Simulation summary

[r2SCAN+rVV10] NbOCl₃ (space group P-42₁m, #113): Nb–O nearest-neighbor distance = 1.78 angstrom, Nb–Cl nearest-neighbor distance = 2.28 angstrom